Task: estimate the DFT-r2SCAN result for La-doped wurtzite Ga₀.₇₅Sc₀.₂₅N with La on 16.7% of cation sites (unstressed, disorder represented by a single Ga₂₈Sc₁₂La₈N₄₈ quasirandom cell) (remark: not checked against measurements).
Answer: c-axis longitudinal acoustic velocity with piezoelectric stiffening 6.40 km s⁻¹

Task: estimate the r2SCAN+rVV10 result for wurtzite AlN alloyed with La at 8.33% of cation sites, with La filling contiguous (0001) planes in turn (Al₄₄La₄N₄₈ supercell, zero stress).
Answer: c-axis longitudinal acoustic velocity with piezoelectric stiffening 9.66 km s⁻¹

Task: estimate the DFT (LDA) result for wurtzite-type ZnO with lithium substituted on 4.17% and boron on 4.17% of the cation sites (unstressed, disorder represented by a single Zn₄₄Li₂B₂O₄₈ quasirandom cell) (remark: not checked against measurements).
Answer: c-axis longitudinal acoustic velocity with piezoelectric stiffening 6.60 km s⁻¹

Q: What does r2SCAN+rVV10 give for the wurtzite polymorph of Al₀.₈₃Sc₀.₁₇N with 4.17 vacancies per 100 cation sites charge-balanced by 4.17 vacancies per 100 N sites (unstressed, disorder represented by a single Al₃₈Sc₈N₄₆ quasirandom cell)?
A: The c-axis longitudinal acoustic velocity with piezoelectric stiffening is 8.91 km s⁻¹.

Q: What does DFT-HSE06 give for wurtzite-type ZnO with lithium substituted on 16.7% and yttrium on 16.7% of the cation sites (unstressed, disorder represented by a single Zn₃₂Li₈Y₈O₄₈ quasirandom cell) (remark: not checked against measurements)?
A: The c-axis longitudinal acoustic velocity with piezoelectric stiffening is 5.73 km s⁻¹.

Task: estimate the DFT-PBEsol result for wurtzite GaN with Zn on 16.7% of the cation sites and Ti on 16.7% of the cation sites (stress-free, one quasi-random Ga32Zn8Ti8N48 cell) (remark: not checked against measurements).
Answer: c-axis longitudinal acoustic velocity with piezoelectric stiffening 7.40 km s⁻¹

Task: estimate the DFT (LDA) result for wurtzite-type GaN with beryllium substituted on 8.33% and silicon on 8.33% of the cation sites (unstressed, disorder represented by a single Ga₄₀Be₄Si₄N₄₈ quasirandom cell) (remark: not checked against measurements).
Answer: c-axis longitudinal acoustic velocity with piezoelectric stiffening 8.37 km s⁻¹

Q: What does DFT-r2SCAN give for wurtzite-type GaN with beryllium substituted on 8.33% and titanium on 8.33% of the cation sites (unstressed, disorder represented by a single Ga₄₀Be₄Ti₄N₄₈ quasirandom cell) (remark: not checked against measurements)?
A: The c-axis longitudinal acoustic velocity with piezoelectric stiffening is 8.04 km s⁻¹.